Computed values

Calculations on CdHg5S6 [C2] with PBE yield an average first-shell bond length around the S site of 2.515 Å.
With LDA, we obtain for BeCd4Zn3S8 [Pm] an average first-shell bond length around the S site of 2.361 Å.
Calculations on InGa2AlS6 [Cm] with PBE yield an average first-shell bond length around the S site of 2.409 Å.
With PBEsol, we obtain for SbS2 [C2/c] an average first-shell bond length around the S site of 2.558 Å.
With PBEsol, we obtain for Ta3VS10 [Pm] an average first-shell bond length around the S site of 2.497 Å.
Calculations on GaAlS3 [Cm] with PBEsol yield an average first-shell bond length around the S site of 2.375 Å.
With PBE+D3(BJ), we obtain for MoCrS6 [Pm] an average first-shell bond length around the S site of 2.145 Å.
Calculations on PbCdS2 [Cm] with r2SCAN+rVV10 yield an average first-shell bond length around the S site of 2.800 Å.